amorphous-phase GeS2, one H2O molecule, lowest-energy interstitial site of one cell, centre 2.44 Å from the nearest pristine host atom, shortest contact with the host O···Ge 1.91 Å / r²SCAN+rVV10 (remark: not checked against measurements; a learned potential made the glass; bonds of the glass change) / solution energy (relative to the free gas, negative if bound) -0.64 eV / E_sol(with ZPE) − E_sol(without ZPE) 0.05 eV
monoclinic hafnium oxide, nitrogen–nitrogen complex (N_{O}–N_{O}), O sites: CN = 3 to Hf, d_avg = 2.08 Å, and CN = 3 to Hf, d_avg = 2.08 Å, M = 0 μB (q = 0), 1 μB (q = -1), metastable at q = -1 / r2SCAN (remark: it has rearranged away from the named sites; one charge is never the lowest (negative U); such values missed their lab check) / lattice relaxation energy in charge state 0, starting from the relaxed structure of charge state -1 1.20 eV / S (q = 0, from the q = -1 geometry) 42 / ħω_eff, charge state q = 0, along the 0/-1 configuration coordinate 24 meV / ħω_eff, charge state q = -1, along the 0/-1 configuration coordinate 22 meV
Si2Cl6* → 2 SiCl3* on mixed Co/Si-terminated CoSi(100) with 2.6 CH2CHCH2/nm² preadsorbed, A = 1.17 nm² / r²SCAN+rVV10//rev-vdW-DF2 (remark: the same calculation in rev-vdW-DF2 missed its lab check on clean surfaces' barriers; the slab's lower magnetic state isn't used) / apparent activation energy relative to the gas-phase reactant 0.06 eV / transition-state destabilisation relative to the clean surface, both energies referenced to the gas (positive = less stable) 1.57 eV
amorphous InZnO_x (In/Zn = 1/2), In atom (bonded to 4 O and 1 H; to 6 O without the defect; 1.77 Å from the defect) at an O vacancy holding one H (charge -1; as H on metal; the missing O was bonded to 3 In and 2 Zn; nearest metals In at 1.8 Å, Zn at 2.1 Å, In at 2.3 Å, In at 2.8 Å and Zn at 2.9 Å) / r2SCAN (remark: such values missed their lab check, which had only other elements; a learned potential made the glass; it may ionize in a larger cell; metals trap two of the electrons, and in HSE06 such forms are almost never as stable as charge +1) / quadrupole coupling constant C_Q of ¹¹⁵In -390 MHz / electric field gradient asymmetry parameter 0.84
third transition structure of aqueous HF2⁻ cleaving the Si-N bond of Si(CH3)(OH)2-NHSiH3 (SiCN cluster model) with NH4⁺ present, 3 further explicit waters, etchant at 1 mol/L, its parts already together, associative path; at this point: Si-N breaks / ωB97M-V/SMD//B3LYP-D4 / Wiberg bond index (WBI) for the Si-N bond to the departing group 0.22 / partial charge on the central Si from IAO population analysis 1.83 e / q_IAO(leaving N) -0.98 e
homogeneous gas-phase protolytic reaction between WO(OH)Cl3 and H2O producing WO(OH)2Cl2 and HCl / ωB97M-V//ωB97X-D3(BJ) (remark: this method missed its lab check on transition metals' reaction enthalpies) / enthalpy change from reactants to products at 298 K -9.2 kJ/mol / ΔG_rxn (100 °C, 1 bar) -6.0 kJ/mol / ΔG_rxn (200 °C, 1 bar) -5.6 kJ/mol / ΔG_rxn (300 °C, 1 bar) -5.4 kJ/mol / ΔG_rxn (400 °C, 1 bar) -5.3 kJ/mol
niobium phosphide [I41md], freestanding 0.66-nm-thick (112)-oriented thin film, thickness: 6 atomic layers, non-equivalent faces, top termination: Nb, top-side adsorbate: N (ordered, 3.4 atoms/nm²), T = 300 K, J ∥ [1-10] / RPBE on rescaled r²SCAN geometries (remark: not checked against measurements; functionals differ widely on its moments; very sensitive to the Fermi level) / ballistic conductance per unit width for a Fermi level shift of -0.2 eV 1.89 G₀/nm / ballistic conductance per unit width for a Fermi level shift of -0.1 eV 1.81 G₀/nm / ballistic conductance per unit width for a Fermi level shift of +0.1 eV 3.16 G₀/nm / ballistic conductance per unit width for a Fermi level shift of +0.2 eV 3.23 G₀/nm
amorphous oxide with a metal composition of In:Ga:Zn = 2:1:1, O atom (bonded to 1 In, 1 Ga and 2 Zn; 2.84 Å from the defect) at an O vacancy holding one H (charge +1; as H on metal; the missing O was bonded to 3 In and 1 Zn; nearest metals In at 2.0 Å, Zn at 2.0 Å, In at 2.3 Å, In at 2.4 Å and Ga at 3.2 Å) / r2SCAN (remark: such values missed their lab check; a learned potential made the glass) / ¹⁷O C_Q 4.10 MHz / electric field gradient asymmetry parameter 0.46